- SnGeSi4 (space group Imm2), neutral Si vacancy (next to 2 Si and 2 Sn), 30-atom cell, from the pure elements: SevenNet-l3i5 (machine-learned potential) defect formation energy 1.01 eV
- LiAl (space group I41/amd, no. 141), neutral Al on the Li site (Al_{Li}), (001) biaxial strain ε = -0.75%, 32-atom cell, Al-rich limit: AM05 defect formation energy 0.76 eV
- Y2CoGa8 (space group P4/mmm, no. 123), neutral Ga-site vacancy (V_{Ga}) (site 3 of 3), pure-element reservoirs, 33-atom supercell: SevenNet-0 (machine-learned potential) defect formation energy 0.71 eV
- grattarolaite (Fe3PO7), neutral O-site vacancy (V_{O}) (3-fold site), pure-element reservoirs, 33-atom supercell: PBE (remark: not the ground state; doubtful) defect formation energy 2.48 eV
- Ti5Te4 (space group I4/m, no. 87), neutral Ti on the Te site (Ti_{Te}), 27-site supercell, μ_Te at the Te-rich limit: PET-OMAD-S (machine-learned potential) defect formation energy 4.38 eV
- MgZn5S3Se3 (space group P3m1, no. 156), neutral Zn-site vacancy (V_{Zn}) (site 4 of 5), pure-element reservoirs, 36-atom supercell: PBE+D3 (remark: doubtful: it includes the strain energy of another functional's geometry) defect formation energy 3.48 eV
- Ti2HfCN2 (space group P3m1, no. 156), neutral B at an interstitial site (B_{i}), pure-element reservoirs, 24-atom supercell: r2SCAN defect formation energy 3.72 eV
- Zr2GeSiO8 (space group I-4, no. 82), neutral O-site vacancy (V_{O}) (next to 1 Ge), pure-element reservoirs, 24-atom supercell: PBEsol defect formation energy 3.95 eV
- MgCdZn2O4 (space group P3m1, no. 156), neutral Zn-site vacancy (V_{Zn}) (site 1 of 2), pure-element reservoirs, 32-atom supercell: SevenNet-l3i5 (machine-learned potential) defect formation energy 5.36 eV
- PtPdSi2 (space group Pmn21, no. 31), neutral Si-site vacancy (V_{Si}) (site 2 of 2), pure-element reservoirs, 32-atom supercell: PBE defect formation energy 0.82 eV
- WMoN2 (space group Pmm2, no. 25), neutral H at an interstitial site (H_{i}), pure-element reservoirs, 32-atom supercell: PET-OMAD-S (machine-learned potential) defect formation energy 1.24 eV
- HfSnO4 (space group I41md), neutral Hf-on-Sn antisite, 24-atom cell, from the pure elements: PBEsol defect formation energy -5.73 eV
- Cd2SeTe (space group R3m, no. 160), neutral Te-site vacancy (V_{Te}), biaxially strained by -1.2% in the (0001) plane ({111} in cubic notation), cell of 28 atoms, elemental reference states: PBE+D3 (remark: doubtful: it includes the strain energy of another functional's geometry) defect formation energy 2.03 eV
- PdCrO2 (space group R-3m), neutral Pd vacancy, 28-atom cell, from the pure elements: SCAN (remark: not the ground state; doubtful: it includes the strain energy of another functional's geometry) defect formation energy 1.85 eV
- rock-salt ZnO (space group Fm-3m), neutral H interstitial, 32-atom cell, Zn-rich: RPBE+D3 (remark: doubtful: it includes the strain energy of another functional's geometry) defect formation energy 2.12 eV
- SnSi2CGe2 (space group P3m1, no. 156), neutral H at an interstitial site (H_{i}), -2% biaxial strain in the (0001) plane of the ordered structure, 54-atom supercell, referenced to the pure elements: PBEsol (remark: doubtful) defect formation energy 0.59 eV
- In3GaPSb3 (space group Pmm2, no. 25), neutral Ga on the Sb site (Ga_{Sb}) (site 2 of 3), pure-element reservoirs, 32-atom supercell: PBEsol defect formation energy 1.13 eV
- NiAs-type PtBi (space group P63/mmc, no. 194), neutral Pt on the Bi site (Pt_{Bi}), 32-site supercell, μ_Pt at the Pt-rich limit: LDA defect formation energy 0.89 eV
- Cd3SSeTe (space group P3m1, no. 156), neutral Te-site vacancy (V_{Te}), pure-element reservoirs, 24-atom supercell: PBEsol defect formation energy 2.06 eV
- PdAu3 (space group I4/mmm, no. 139), neutral Pd-site vacancy (V_{Pd}), 32-site supercell, μ_Au at the Au-rich limit: r2SCAN (remark: doubtful: it includes the strain energy of another functional's geometry) defect formation energy 0.29 eV
- B20 CoSi (space group P213), neutral Si vacancy, 32-atom cell, Si-rich: PBE (remark: doubtful: it includes the strain energy of another functional's geometry) defect formation energy 2.37 eV
- NbWIr2O8 (space group Cmmm, no. 65), neutral Ir-site vacancy (V_{Ir}), pure-element reservoirs, 24-atom supercell: PBEsol defect formation energy -0.55 eV
- ScCu3In2O6 (space group C2/m, no. 12), neutral interstitial In (In_{i}), pure-element reservoirs, 36-atom supercell: PET-OMat-S (machine-learned potential) defect formation energy 2.29 eV
- BaSrGe2O6 (space group P4/mmm, no. 123), neutral Ge-site vacancy (V_{Ge}), pure-element reservoirs, 40-atom supercell: PBEsol (remark: doubtful) defect formation energy 7.97 eV